{"compound": "monoclinic IrMg3Ca", "space_group": "P21/m, monoclinic", "system": "Ir-193 Mossbauer data", "method": "r²SCAN", "isomer shift against Ir metal (Ir) [mm/s]": 0.86}
{"compound": "hexagonal AlCuIrMg3Y3", "space_group": "P-6, hexagonal", "system": "Ir-193 Mossbauer data", "method": "r²SCAN", "isomer shift against Ir metal (Ir) [mm/s]": 2.24}
{"compound": "rhombohedral IrLa2S", "space_group": "R-3m, rhombohedral", "system": "Ir-193 Mossbauer data", "method": "r2SCAN+rVV10", "isomer shift against Ir metal (Ir) [mm/s]": 3.86}
{"compound": "hexagonal Ir2HfBa3O9", "space_group": "P63/mmc, hexagonal", "system": "Ir-193 Mossbauer data", "method": "r²SCAN", "isomer shift against Ir metal (Ir) [mm/s]": -0.93}
{"compound": "rhombohedral IrPaLi2O6", "space_group": "R-3, rhombohedral", "system": "Ir-193 Mossbauer data", "method": "r²SCAN", "isomer shift against Ir metal (Ir) [mm/s]": -0.10}
{"compound": "NaPb2IrO6", "space_group": "R3", "system": "193Ir Mössbauer spectrum", "method": "r²SCAN", "isomer shift against Ir metal (Ir) [mm/s]": 0.38}
{"compound": "Sc2IrAl3", "space_group": "P63/mmc", "system": "193Ir Mössbauer spectrum", "method": "r²SCAN", "isomer shift against Ir metal (Ir) [mm/s]": 0.50}
{"compound": "hexagonal Zn3Ir", "space_group": "P63/mmc, hexagonal", "system": "Ir-193 Mossbauer data", "method": "r²SCAN", "isomer shift against Ir metal (Ir) [mm/s]": -0.51}
{"compound": "monoclinic Bi2Ir", "space_group": "P21/c, monoclinic", "system": "Ir-193 Mossbauer data", "method": "r2SCAN+rVV10", "isomer shift against Ir metal (Ir) [mm/s]": -0.71}
{"compound": "cubic GaIrLi2", "space_group": "F-43m, cubic", "system": "Ir-193 Mossbauer data", "method": "r²SCAN", "isomer shift against Ir metal (Ir) [mm/s]": 0.69, "quadrupole splitting (Ir) [mm/s]": 0.00}
{"compound": "tetragonal IrRh15Fe4", "space_group": "P4/mmm, tetragonal", "system": "Ir-193 Mossbauer data", "method": "r²SCAN", "isomer shift against Ir metal (Ir) [mm/s]": 0.72}
{"compound": "monoclinic Ir2Ca2Sb", "space_group": "C2/c, monoclinic", "system": "Ir-193 Mossbauer data", "method": "r²SCAN", "isomer shift against Ir metal (Ir) [mm/s]": 1.08}
{"compound": "double perovskite IrLuBa2O6", "system": "Ir-193 Mossbauer data", "method": "r²SCAN", "isomer shift against Ir metal (Ir) [mm/s]": -0.13, "quadrupole splitting (Ir) [mm/s]": 0.00}
{"compound": "rhombohedral Ga4CuIr2Sr", "space_group": "R-3m, rhombohedral", "system": "Ir-193 Mossbauer data", "method": "r²SCAN", "isomer shift against Ir metal (Ir) [mm/s]": 0.36}
{"compound": "cubic Ir4YCa", "space_group": "F-43m, cubic", "system": "Ir-193 Mossbauer data", "method": "r²SCAN", "isomer shift against Ir metal (Ir) [mm/s]": 1.18}
{"compound": "tetragonal Ga2AuIrBa", "space_group": "P4/mmm, tetragonal", "system": "Ir-193 Mossbauer data", "method": "r²SCAN", "isomer shift against Ir metal (Ir) [mm/s]": 0.32}
{"compound": "monoclinic IrLa4TeSe2", "space_group": "P2/m, monoclinic", "system": "Ir-193 Mossbauer data", "method": "r2SCAN+rVV10", "isomer shift against Ir metal (Ir) [mm/s]": 3.40}
{"compound": "orthorhombic In5PtIrLa", "space_group": "Imm2, orthorhombic", "system": "Ir-193 Mossbauer data", "method": "r²SCAN", "isomer shift against Ir metal (Ir) [mm/s]": -0.03}
{"compound": "tetragonal Sn4Au3IrSr2", "space_group": "P-4m2, tetragonal", "system": "Ir-193 Mossbauer data", "method": "r²SCAN", "isomer shift against Ir metal (Ir) [mm/s]": -0.56}
{"compound": "WIrB4", "space_group": "P-6m2", "system": "193Ir Mössbauer spectrum", "method": "r²SCAN", "isomer shift against Ir metal (Ir) [mm/s]": -0.60}
{"compound": "cubic IrYCa", "space_group": "F-43m, cubic", "system": "Ir-193 Mossbauer data", "method": "r²SCAN", "isomer shift against Ir metal (Ir) [mm/s]": 2.71, "quadrupole splitting (Ir) [mm/s]": 0.00}
{"compound": "monoclinic Ir2Ni6Si", "space_group": "C2/m, monoclinic", "system": "Ir-193 Mossbauer data", "method": "r²SCAN", "isomer shift against Ir metal (Ir) [mm/s]": 0.39}
{"compound": "Li2TiTaIr2Ga2", "space_group": "P-4m2", "system": "193Ir Mössbauer spectrum", "method": "r²SCAN", "isomer shift against Ir metal (Ir) [mm/s]": 1.27}
{"compound": "MgTaIr2", "space_group": "Pmmm", "system": "193Ir Mössbauer spectrum", "method": "r²SCAN", "isomer shift against Ir metal (Ir) [mm/s]": 0.72}
{"compound": "orthorhombic Zn6PdIr", "space_group": "Pmm2, orthorhombic", "system": "Ir-193 Mossbauer data", "method": "r²SCAN", "isomer shift against Ir metal (Ir) [mm/s]": -0.56}
{"compound": "orthorhombic Ir2Rh3Ca2B4", "space_group": "Fmmm, orthorhombic", "system": "Ir-193 Mossbauer data", "method": "r²SCAN", "isomer shift against Ir metal (Ir) [mm/s]": -0.16}
{"compound": "double perovskite IrNd2LiO6", "system": "Ir-193 Mossbauer data", "method": "r²SCAN", "isomer shift against Ir metal (Ir) [mm/s]": 0.08}
{"compound": "6H-Ir2SmBa3O9", "system": "Ir-193 Mossbauer data", "method": "r²SCAN", "isomer shift against Ir metal (Ir) [mm/s]": -0.32}
{"compound": "monoclinic AgIrBa4", "space_group": "C2/c, monoclinic", "system": "Ir-193 Mossbauer data", "method": "r²SCAN", "isomer shift against Ir metal (Ir) [mm/s]": 2.93}
{"compound": "orthorhombic IrRh2MnO8", "space_group": "Cmmm, orthorhombic", "system": "Ir-193 Mossbauer data", "method": "r²SCAN", "isomer shift against Ir metal (Ir) [mm/s]": -0.31}
{"compound": "CoRhIr2", "space_group": "I4/mmm", "system": "193Ir Mössbauer spectrum", "method": "r²SCAN", "isomer shift against Ir metal (Ir) [mm/s]": 0.53}
{"compound": "CaIr", "space_group": "P63/mmc", "system": "193Ir Mössbauer spectrum", "method": "r²SCAN", "isomer shift against Ir metal (Ir) [mm/s]": 2.94}